Computed values

At the rev-vdW-DF2 on r2SCAN+rVV10 geometries level, the reaction Si-CH3 + HF → Si-F + CH4 of one molecule with one Si-CH3 bond in OSG (SiCOH) with one methyl group per three Si atoms (modeled as Si$_{30}$C$_{10}$O$_{55}$H$_{30}$) (arithmetic mean across 3 typical bonds) (remark: the same calculation in r2SCAN+rVV10 missed its lab check on reaction energies; the glass is a bond-switching model) shows a reaction energy (relative to the gas-phase molecule and pristine glass, by-product in the gas phase, negative if exothermic) of -1.36 eV. At the r2SCAN+rVV10 level, the etch step (*Si)SiCl3 → *SiCl + SiCl2(g) (SiCl2 leaving) on Si(111) covered by 1 ML H (one per top Si atom) (surface unit cell of 1.15 nm²) (remark: not checked against measurements) shows a reaction energy excluding product desorption of 1.72 eV. According to rev-vdW-DF2, the reaction Ru(CH3C(CH2)C(CH2)CH2)* → Ru* + CH3C(CH2)C(CH2)CH2* on Ru/Si-terminated CsCl-type RuSi(110) (remark: this method puts whole depositions too far uphill) has a reaction energy with each species adsorbed separately of 1.33 eV. At the rev-vdW-DF2 level, the reaction Al(CH3CH(CH2)CH3)(N(CH3)2)* → Al(N(CH3)2)* + CH3CH(CH2)CH3* on Al-terminated γ-TiAl(110) (remark: this method puts whole depositions too far uphill) shows a reaction energy with each species adsorbed separately of 0.86 eV. According to optB88-vdW//rev-vdW-DF2, the surface reaction IrF$_6$(ads) + BH$_2$(ads) → IrF$_5$(ads) + BH$_2$F(ads) on Ir(211) (remark: this method puts whole depositions too far uphill; a bond is so stretched that an adsorbate may be little more than its pieces) has a reaction energy with each species adsorbed separately of -1.54 eV. At the rev-vdW-DF2//r2SCAN+rVV10 level, the reaction Ta(NMe2)5 → Ta(NMe2)4* + NMe2* (Ta(NMe2)5 = pentakis(dimethylamido)tantalum) at a full inhibitor layer of acetylacetone (enol) (bound by Hacac → C5H7O2* + ½ H2; 2.7 per nm²) on clean Cu(111) surface (1.48 nm² surface unit cell) (remark: not checked against measurements; a product has no bond to the surface, and might desorb; the inhibitors move aside, over an unknown barrier) shows a reaction energy before product desorption, relative to the separated reactants of 1.21 eV. At the HSE06-D3(BJ)//r2SCAN+rVV10 level, the reaction Mo(CO)6 → Mo(CO)5* + CO at a full inhibitor layer of butylphosphonic acid (bound by BuPO3H2 + OH* → PC4H10O3* + H2O; 3.4 per nm²) on amorphous SiO$_2$ with 4.1×10¹⁴ OH/cm² (1.45 nm² surface unit cell) (remark: not checked against measurements; one patch of a glass that a learned potential made; the slab has a lower form) shows a reaction energy before product desorption, relative to the separated reactants of 1.74 eV and an overall energy change of reaction from isolated reactants to isolated products of 1.93 eV. According to r2SCAN+rVV10//rev-vdW-DF2, the reaction Al(EtCp)(CH3)2* → Al(EtCp)(CH3)* + CH3* on Al/Ni-terminated NiAl(110) (remark: this method puts whole depositions too far uphill) has a reaction energy with each species adsorbed separately of 0.04 eV.